First-principles data

| Compound | Symmetry | Case | Functional | Remark | Result |
|---|---|---|---|---|---|
| ErAu4 | I4/m | (101) surface, 3.5 Å film | PBEsol | - | work function 5.01 eV |
| iron niobium germanide (FeNbGe2) | P4/nmm | - | PET-OMat-S (machine-learned potential) | - | elastic constant C44 77.23 GPa; Poisson's ratio (Hill average) 0.320; longitudinal speed of sound in a polycrystal 5.083 km/s; transverse speed of sound in a polycrystal 2.616 km/s; elastic Debye temperature 349.6 K |
| WMnFeAl | F-43m | (110) surface, 4.1 Å film | SOGGA | doubtful: it includes the strain energy of another functional's geometry | surface energy 3.07 J/m² |
| alpha-dititanium trioxide | - | - | PBEsol+DMFT | - | largest lasting moment of a d shell in the paramagnet 0.159 μB; largest instantaneous moment of a d shell 1.329 μB |